DFT results

formula  system  functional  Bader charge of Ge (ground state) [e]  Bader charge of Ge (with the core hole, counting its charge) [e]  range of the initial-state Ge 3d5/2 shifts over the like atoms (highest less lowest) [eV]
bare Ge(100), with buckled dimers (p(2×2))  surface Ge atom (bonded to 3 Ge, and to C of the adsorbate; 0.5 Å below the adsorbate-free surface's top heavy atom; one of 2 alike) beside intact adsorbed thiophene, coverage 0.78 per nm²  r2SCAN on r2SCAN+rVV10 geometries  0.29  -0.03  0.17